Formula  System  Method  Remark  Core-level C 1s binding-energy shift (relative to C bonded to 2 H and 2 C in gaseous Si(nPr)(OMe)3) [eV]
a-SiO₂ (4.1 OH/nm²)  C atom (in C5H13O2Si; bonded to 2 H and 2 C) of the adsorbed product of the step O-H* + Si(nPr)(OMe)3 → O-Si(nPr)(OMe)2* + MeOH, areal coverage of 0.69 per square nanometer  HSE06 ΔSCF on r2SCAN+rVV10 geometries  not checked against measurements; one small patch, and a learned potential made the glass; the surface is metastable, as it has a lower form; the product may have lower forms  0.29